First-principles data

## β-sodium bisulfate, neutral V_O, site 4e at 0.28 0.07 0.13, O-rich
r2SCAN results
formation energy before relaxation: 5.12 eV
net moment change: 0.0 μB

## magnetoplumbite-type calcium hexaaluminate, neutral V_O, site 6h at 0.82 0.64 0.25, O-rich
r2SCAN results
formation energy before relaxation: 7.09 eV
net moment change: 0.0 μB

## Sr2BN2F in No. 62, neutral V_N, site 4c at 0.32 0.25 0.73, N-rich
r2SCAN results
formation energy before relaxation: 4.27 eV
net moment change: 1 μB

## Mg3Ni20B6 in Fm-3m, neutral Ni vacancy, site 32f at 0.39 0.39 0.39, Ni-rich
r2SCAN results
formation energy before relaxation: 1.88 eV
net moment change: 0.0 μB

## UFe2B6 in No. 71, neutral V_Fe, Fe-rich
r2SCAN results
formation energy before relaxation: 2.12 eV
net moment change: 3.1 μB

## Sr2Ti2Sb2OF2 in I4/mmm, neutral O vacancy, O-rich
r2SCAN results
formation energy before relaxation: 6.14 eV
net moment change: 0.2 μB

## V2GeC MAX phase, neutral Vac_Ge, Ge-rich
r2SCAN results
formation energy before relaxation: 1.34 eV
net moment change: 0.0 μB

## TiSn9O20 in No. 12, neutral V_O, site 4g at 0 0.3 0, O-rich
r2SCAN results
formation energy before relaxation: 5.00 eV
net moment change: 0.0 μB

## BeZnGe2As4 in No. 82, neutral V_As, As-rich
r2SCAN results
formation energy before relaxation: 3.07 eV

## monoclinic LiErO2, neutral V_Li, Li-rich
r2SCAN results
formation energy before relaxation: 5.02 eV

## Mg30CdZnO32 in P4/mmm, neutral Mg vacancy, site 8t at 0.25 0.5 0.25, Mg-rich
r2SCAN results
formation energy before relaxation: 9.43 eV

## CdAlAsSe in No. 160, neutral V_Se, Se-rich
r2SCAN+rVV10 results
formation energy before relaxation: 3.97 eV
net moment change: 0.0 μB